Calculated properties

1. orthorhombic Zn3Pd2Ca in Cmcm, #63: r2SCAN 4d-projected electron count per Pd site in the occupied bands 9.6, centroid of the occupied Pd 4d PDOS (E_F = 0) -3.33 eV, 3d-projected electron count per Zn site in the occupied bands 10, centroid of the occupied Zn 3d PDOS (E_F = 0) -7.43 eV
2. tetragonal AuPdBa2 in P4/mmm, #123: r2SCAN 5p-projected electron count per Ba site in the occupied bands 6.0, centroid of the occupied Ba 5p PDOS (E_F = 0) -14.14 eV, 4d-projected electron count per Pd site in the occupied bands 9.7, centroid of the occupied Pd 4d PDOS (E_F = 0) -2.53 eV, 5d-projected electron count per Au site in the occupied bands 9.8, centroid of the occupied Au 5d PDOS (E_F = 0) -4.58 eV
3. tetragonal ordered LaPd2Ge0.5Si1.5 in P-4m2, #115: r2SCAN 4s-projected electron count per Ge site in the occupied bands 1.4, centroid of the occupied Ge 4s PDOS (E_F = 0) -8.86 eV, 4p-projected electron count per Ge site in the occupied bands 2.7, centroid of the occupied Ge 4p PDOS (E_F = 0) -3.36 eV, 3p-projected electron count per Si site in the occupied bands 2.8, centroid of the occupied Si 3p PDOS (E_F = 0) -3.16 eV
4. monoclinic Ga2LaSr in P2_1/m, #11: r2SCAN 4p-projected electron count per Ga site in the occupied bands 2.5, centroid of the occupied Ga 4p PDOS (E_F = 0) -1.36 eV
5. NaTb(SO4)2·H2O in P3121: r2SCAN 2p-projected electron count per O site in the occupied bands 4.9, occupied O 2p band center relative to the valence band maximum -2.75 eV
6. tetragonal SnZrSc in P4/nmm, #129: r2SCAN 3d-projected electron count per Sc site in the occupied bands 1.7, centroid of the occupied Sc 3d PDOS (E_F = 0) -1.57 eV, 4d-projected electron count per Zr site in the occupied bands 3.2, centroid of the occupied Zr 4d PDOS (E_F = 0) -1.39 eV, 5s-projected electron count per Sn site in the occupied bands 1.4, centroid of the occupied Sn 5s PDOS (E_F = 0) -7.68 eV
7. rhombohedral CaTl3Cs3Cl8 in R-3m, #166: r2SCAN+rVV10 5p-projected electron count per Cs site in the occupied bands 6.0, occupied Cs 5p band center relative to the valence band maximum -6.80 eV, 6s-projected electron count per Tl site in the occupied bands 1.9, occupied Tl 6s band center relative to the valence band maximum -2.90 eV, 6p-projected electron count per Tl site in the occupied bands 0.7, 3p-projected electron count per Cl site in the occupied bands 5.7
8. Rb2MoO4 in C2/m: r2SCAN 4p-projected electron count per Rb site in the occupied bands 6.0, occupied Rb 4p band center relative to the valence band maximum -8.33 eV, 4d-projected electron count per Mo site in the occupied bands 3.5, occupied Mo 4d band center relative to the valence band maximum -2.99 eV, 2p-projected electron count per O site in the occupied bands 4.9, occupied O 2p band center relative to the valence band maximum -1.31 eV
9. IF7 in Aea2: r2SCAN+rVV10 5p-projected electron count per I site in the occupied bands 1.3, occupied I 5p band center relative to the valence band maximum -6.53 eV, 2p-projected electron count per F site in the occupied bands 5.5, occupied F 2p band center relative to the valence band maximum -2.64 eV
10. monoclinic CdF4 in C2/m, #12: r2SCAN+rVV10 4d-projected electron count per Cd site in the occupied bands 9.9, occupied Cd 4d band center relative to the valence band maximum -4.74 eV, 2p-projected electron count per F site in the occupied bands 5.3, occupied F 2p band center relative to the valence band maximum -2.36 eV
11. tetragonal Mo2YSi2C in P4/mmm, #123: r2SCAN 4d-projected electron count per Y site in the occupied bands 2.0, centroid of the occupied Y 4d PDOS (E_F = 0) -3.21 eV, 4d-projected electron count per Mo site in the occupied bands 5.3, centroid of the occupied Mo 4d PDOS (E_F = 0) -3.18 eV, 3p-projected electron count per Si site in the occupied bands 2.8, centroid of the occupied Si 3p PDOS (E_F = 0) -3.78 eV
12. rhombohedral Ga2YTlI6 in R3, #146: r2SCAN+rVV10 4p-projected electron count per Ga site in the occupied bands 1.1, 5p-projected electron count per I site in the occupied bands 5.2, occupied I 5p band center relative to the valence band maximum -2.53 eV
13. monoclinic C4H5ClN2O4 in P2_1/c, #14: r2SCAN+rVV10 2p-projected electron count per N site in the occupied bands 3.3, occupied N 2p band center relative to the valence band maximum -5.26 eV, 3p-projected electron count per Cl site in the occupied bands 1.4, occupied Cl 3p band center relative to the valence band maximum -7.00 eV
14. SrRhPdAl5 in Imm2: r2SCAN 4d-projected electron count per Rh site in the occupied bands 8.6, centroid of the occupied Rh 4d PDOS (E_F = 0) -3.01 eV, 4d-projected electron count per Pd site in the occupied bands 9.3, centroid of the occupied Pd 4d PDOS (E_F = 0) -4.22 eV, 3p-projected electron count per Al site in the occupied bands 2.2, centroid of the occupied Al 3p PDOS (E_F = 0) -3.17 eV
15. orthorhombic Al2CoTi in Cmcm, #63: r2SCAN 3d-projected electron count per Ti site in the occupied bands 2.9, centroid of the occupied Ti 3d PDOS (E_F = 0) -1.73 eV, 3d-projected electron count per Co site in the occupied bands 8.1, centroid of the occupied Co 3d PDOS (E_F = 0) -1.75 eV, 3p-projected electron count per Al site in the occupied bands 2.4, centroid of the occupied Al 3p PDOS (E_F = 0) -3.32 eV
16. KSnO2 in P-1: r2SCAN 3p-projected electron count per K site in the occupied bands 6.0, occupied K 3p band center relative to the valence band maximum -12.82 eV, 5s-projected electron count per Sn site in the occupied bands 1.1, occupied Sn 5s band center relative to the valence band maximum -5.10 eV, 5p-projected electron count per Sn site in the occupied bands 1.1, occupied Sn 5p band center relative to the valence band maximum -2.92 eV
17. trigonal IrBaSbO6 in P312, #149: r2SCAN 5p-projected electron count per Ba site in the occupied bands 5.9, occupied Ba 5p band center relative to the valence band maximum -11.51 eV, 5d-projected electron count per Ir site in the occupied bands 6.3, occupied Ir 5d band center relative to the valence band maximum -4.39 eV, 5s-projected electron count per Sb site in the occupied bands 0.7, occupied Sb 5s band center relative to the valence band maximum -8.63 eV
18. hexagonal U5Ge4 in P6_3/mcm, #193: r2SCAN 6d-projected electron count per U site in the occupied bands 2.6, centroid of the occupied U 6d PDOS (E_F = 0) -2.50 eV, 5f-projected electron count per U site in the occupied bands 2.9, centroid of the occupied U 5f PDOS (E_F = 0) -0.66 eV, 4s-projected electron count per Ge site in the occupied bands 1.2, centroid of the occupied Ge 4s PDOS (E_F = 0) -8.12 eV
19. triclinic NbLi8O6 in P-1, #2: r2SCAN 4d-projected electron count per Nb site in the occupied bands 2.9, occupied Nb 4d band center relative to the valence band maximum -5.23 eV, 2p-projected electron count per O site in the occupied bands 5.3, occupied O 2p band center relative to the valence band maximum -5.24 eV
20. hexagonal Zr3Y in P-6m2, #187: r2SCAN 4d-projected electron count per Y site in the occupied bands 2.2, centroid of the occupied Y 4d PDOS (E_F = 0) -1.14 eV, 4d-projected electron count per Zr site in the occupied bands 3.0, centroid of the occupied Zr 4d PDOS (E_F = 0) -1.34 eV
21. Mn3FeTe6 in R3: r2SCAN 5p-projected electron count per Te site in the occupied bands 4.6, centroid of the occupied Te 5p PDOS (E_F = 0) -2.85 eV
22. monoclinic ZnCuAg2Ba2F14 in C2/c, #15: r2SCAN+U 3d-projected electron count per Zn site in the occupied bands 10, occupied Zn 3d band center relative to the valence band maximum -3.50 eV, 2p-projected electron count per F site in the occupied bands 5.7, occupied F 2p band center relative to the valence band maximum -2.53 eV
23. monoclinic Bi14O24S in Cm, #8: r2SCAN 2p-projected electron count per O site in the occupied bands 5.0, occupied O 2p band center relative to the valence band maximum -2.30 eV
24. Mn3Co in P4/mmm: r2SCAN 3d-projected electron count per Mn site in the occupied bands 5.6, centroid of the occupied Mn 3d PDOS (E_F = 0) -3.11 eV, 3d-projected electron count per Co site in the occupied bands 7.9, centroid of the occupied Co 3d PDOS (E_F = 0) -2.17 eV